Computed values

WC gives SiC2N4 in Pn-3m (+3% biaxial strain in the (001) plane, other dimensions held) (remark: doubtful) a me* of 1.21 m₀.
PBEsol gives lead magnesium tin sulfide (Pb2MgSn3S6) in C2/m (remark: doubtful: the gap is so narrow that the bands may be inverted) a me* of 0.14 m₀.
rev-vdW-DF2 predicts that 2H-WTe2 (at 1 GPa) has a me* of 0.40 m₀.
HSE06 gives rubidium potassium lithium phosphide (Rb3K2LiP2) in R-3m a me* of 0.20 m₀.
r2SCAN gives GaBr2I in C2/m a me* of 1.42 m₀.
rVV10 predicts that C12H16CdN2O8 in C2/m (at 4.5 GPa) has a me* of 1.53 m₀.
PBEsol gives MgZn6Se5Te2 in R3m (+1.6% biaxial strain in the (0001) plane) (remark: doubtful: the gap is so narrow that the bands may be inverted) a me* of 0.08 m₀.
r2SCAN predicts that sodium thallium indium bromide (Na2TlInBr4) in P-1 has a me* of 0.38 m₀.
r2SCAN predicts that rubidium sodium bromide (Rb2Na3Br5) in C2/m has a me* of 0.37 m₀.
r²SCAN+D3(BJ) predicts that VS2H in R3m (on the lattice of TaS2H) has a me* of 1.44 m₀.
LDA predicts that AlGaS2Te in P43 (remark: doubtful) has a me* of 0.50 m₀.
r2SCAN predicts that beta-Li3N in P6_3/mmc (+3% shear strain between [11-20] and [1-100]) has a me* of 0.35 m₀.
PBEsol predicts that tin sulfide (SnS2) in Fd-3m (+2.4% shear strain between [001] and [110]) has a me* of 0.39 m₀.
MS2 predicts that strontium tungsten oxide (Sr3WO6) in C2/m (+1% biaxial strain in the (010) plane) has a me* of 0.96 m₀.
rev-vdW-DF2 predicts that tungsten sulfide (WS3) in Pbcn (at 1 GPa) has a me* of 0.36 m₀.
r2SCAN predicts that magnesium cadmium zinc sulfide (Mg2CdZnS4) in Cm has a me* of 0.22 m₀.
LDA gives C23H6F10O2S2 in P-1 (remark: doubtful) a me* of 7.10 m₀.
HSE06 gives ZnSnAsP in I2_12_12_1 a me* of 0.07 m₀.
HSE06+D3 predicts that As2OS2 in C2/m has a me* of 0.47 m₀.
LDA gives magnesium aluminum selenide (MgAl2Se4) in Ima2 (C2 order) a me* of 0.18 m₀.
r²SCAN+D3(BJ) predicts that TiBr2I2 in Cmmm (+3.6% shear strain between [001] and [100]) (remark: doubtful) has a me* of 0.59 m₀.
HSE06 gives zirconium titanium oxide (Zr3TiO8) in P-43m (+2.4% biaxial strain in the (001) plane) (remark: doubtful) a me* of 2.37 m₀.
LDA gives Cd2Be2SeTe3 in P3m1 a me* of 0.12 m₀.
r2SCAN gives yttrium tungsten sulfide (Y6WS12) in R-3 a me* of 0.90 m₀.